Simulation summary

Q: What does r²SCAN give for Y5ZnGa2 (space group I4/mcm)?
A: The ħω_p (intraband, unscreened) is 1.80 eV, the minimum principal-axis bare plasma energy ħω_p,min is 1.23 eV, the energy of the lowest-lying plasmon is 13.10 eV, the plasmonic FOM (−Re ε/Im ε) at 633 nm is 0.81, the solar absorptance α_s (opaque) is 43 % and the VLT (10 nm film) is 48 %.

Task: estimate the r²SCAN result for Sc2IrZn16 (space group R3m).
Answer: ħω_p (intraband, unscreened) 3.23 eV, minimum principal-axis bare plasma energy ħω_p,min 3.03 eV, energy of the lowest-lying plasmon 13.28 eV, plasmonic FOM (−Re ε/Im ε) at 633 nm 0.10, solar absorptance α_s (opaque) 36 % and VLT (10 nm film) 22 %

Q: What does r²SCAN give for Hf2RuIr (space group Cmcm)?
A: The ħω_p (intraband, unscreened) is 4.22 eV, the minimum principal-axis bare plasma energy ħω_p,min is 3.02 eV, the energy of the lowest-lying plasmon is 13.70 eV, the solar absorptance α_s (opaque) is 46 %, the VLT (10 nm film) is 24 % and the width of the hyperbolic region is 0.00 eV.

Task: estimate the r²SCAN result for Mg6Rh5Cu (space group Immm).
Answer: ħω_p (intraband, unscreened) 5.13 eV, minimum principal-axis bare plasma energy ħω_p,min 4.82 eV, energy of the lowest-lying plasmon 15.10 eV, plasmonic FOM (−Re ε/Im ε) at 633 nm 0.49, solar absorptance α_s (opaque) 34 % and VLT (10 nm film) 28 %

Q: What does r²SCAN give for Er2Mg3Ru (space group P4/mmm)?
A: The ħω_p (intraband, unscreened) is 4.91 eV, the energy of the lowest-lying plasmon is 12.39 eV, the plasmonic FOM (−Re ε/Im ε) at 633 nm is 0.58, the solar absorptance α_s (opaque) is 33 %, the VLT (10 nm film) is 23 % and the width of the hyperbolic region is 0.00 eV.

Q: What does r²SCAN give for Ca3Y5 (space group P4/mmm)?
A: The ħω_p (intraband, unscreened) is 1.42 eV, the minimum principal-axis bare plasma energy ħω_p,min is 0.41 eV, the energy of the lowest-lying plasmon is 10.47 eV, the plasmonic FOM (−Re ε/Im ε) at 633 nm is 0.51, the solar absorptance α_s (opaque) is 42 % and the VLT (10 nm film) is 40 %.

Q: What does r²SCAN give for Nb5VRu2 (space group I4/mmm)?
A: The ħω_p (intraband, unscreened) is 5.50 eV, the minimum principal-axis bare plasma energy ħω_p,min is 5.22 eV, the energy of the lowest-lying plasmon is 10.79 eV, the plasmonic FOM (−Re ε/Im ε) at 633 nm is 0.18, the solar absorptance α_s (opaque) is 33 % and the VLT (10 nm film) is 11 %.

Q: What does r²SCAN give for Ag3Bi (space group P63/mmc)?
A: The ħω_p (intraband, unscreened) is 5.24 eV, the minimum principal-axis bare plasma energy ħω_p,min is 5.14 eV, the energy of the lowest-lying plasmon is 10.53 eV, the plasmonic FOM (−Re ε/Im ε) at 633 nm is 0.52, the solar absorptance α_s (opaque) is 31 % and the VLT (10 nm film) is 26 %.

Q: What does r²SCAN give for ordered Zr2Sn0.5Ge0.5 (space group P4/mcc)?
A: The ħω_p (intraband, unscreened) is 3.19 eV, the minimum principal-axis bare plasma energy ħω_p,min is 2.51 eV, the energy of the lowest-lying plasmon is 16.52 eV, the solar absorptance α_s (opaque) is 46 %, the VLT (10 nm film) is 26 % and the width of the hyperbolic region is 0.00 eV.

Task: estimate the r²SCAN result for Sc2Ir6C (space group Fm-3m).
Answer: ħω_p (intraband, unscreened) 4.88 eV, energy of the lowest-lying plasmon 14.12 eV, solar absorptance α_s (opaque) 45 %, VLT (10 nm film) 16 % and avg. Im ε_inter for λ from 800 to 2500 nm 24

Task: estimate the r²SCAN result for Cu3Sn (space group R-3m).
Answer: ħω_p (intraband, unscreened) 5.45 eV, minimum principal-axis bare plasma energy ħω_p,min 5.33 eV, energy of the lowest-lying plasmon 13.95 eV, plasmonic FOM (−Re ε/Im ε) at 633 nm 0.71, solar absorptance α_s (opaque) 26 % and VLT (10 nm film) 17 %

Q: What does r²SCAN give for ScNi4B4 (space group P42/nmc)?
A: The ħω_p (intraband, unscreened) is 3.94 eV, the minimum principal-axis bare plasma energy ħω_p,min is 3.80 eV, the energy of the lowest-lying plasmon is 20.70 eV, the plasmonic FOM (−Re ε/Im ε) at 633 nm is 0.07, the solar absorptance α_s (opaque) is 41 % and the VLT (10 nm film) is 24 %.